{"compound": "InGaZnO4 (amorphous, low density, 4.75 g/cm³)", "system": "O atom (bonded to 1 In and 2 Ga; 2.09 Å from the defect) at an O vacancy (charge +2; the missing O was bonded to 2 In, 1 Ga and 1 Zn; nearest metals Ga at 2.1 Å, In at 2.2 Å, In at 2.7 Å, Zn at 2.9 Å and Ga at 3.1 Å)", "method": "DFT (r2SCAN)", "remark": "not checked against measurements; a learned potential made the glass; includes a lasting rearrangement of the glass; without the cell's charged background, about 0.2 eV higher per unit of positive charge; with the core hole its sign may differ", "initial-state chemical shift of the O 1s binding energy from its mean in the defect-free film [eV]": 0.62, "initial-state chemical shift of the O 1s XPS binding energy from the same atom's defect-free value [eV]": 0.63}